Simulation summary

With HSE06, we obtain for a gallium–nitrogen divacancy (V_Ga–V_N) in hexagonal GaN (charge -1, spin 1/2, about C1 symmetry, nucleus: Ga with 4 N at 1.85 to 1.98 Å, 3.87 Å from the atom with the most spin) (remark: the isotropic part lacks core polarization) an A_iso(⁶⁹Ga) of -6.84 MHz and a Ga-69 dipolar hyperfine constant A_dip (A∥ = A_iso + 2A_dip) of 0.30 MHz.